DFT results

the reaction cyclo[C(C)CCHCHCH]* → CCHCHCHCC* on Ru(0001) was studied in harmonic transition-state theory on r2SCAN+rVV10//rev-vdW-DF2 (remark: the same calculation in rev-vdW-DF2 missed its lab check on barriers), where its log10 k_f(200 °C) in s⁻¹ equals 5.1, its log10 k_f(300 °C) in s⁻¹ equals 6.7, its log10 k_f(400 °C) in s⁻¹ equals 7.8 and its log10(k_−1/s⁻¹), reverse step, T = 300 °C equals 1.8.